Calculated properties

compound; case; method; remark; activation energy of the vacancy hop relative to Ru's own (barrier difference less binding) [eV]
substitutional Si on the Ru site in amorphous Ru80P20; site average; RPBE on r2SCAN geometries; "the same calculation in r2SCAN missed its lab check; a learned potential made the glass; sites were chosen for an easy hop of the host's atom"; -0.46
P on Ru's site in amorphous Ru50Ta50; mean over sites; RPBE on r2SCAN geometries; "the same calculation in r2SCAN missed its lab check; a learned potential made the glass; only 2 sites gave a value; sites were chosen for an easy hop of the host's atom"; -0.16
substitutional Sn on the Ru site in amorphous Ru50Zr50; site average; PBEsol on r2SCAN geometries; "the same calculation in r2SCAN missed its lab check; a learned potential made the glass; some hops differ from the host atom's; sites were chosen for an easy hop of the host's atom"; -0.21
Ge on Ru's site in amorphous Ru72B28; mean over sites; r²SCAN; "this method missed its lab check; a learned potential made the glass; some hops end in hardly any well; some hops don't start from their lowest state; some hops differ from the host atom's; only 2 sites gave a value; sites were chosen for an easy hop of the host's atom"; -0.74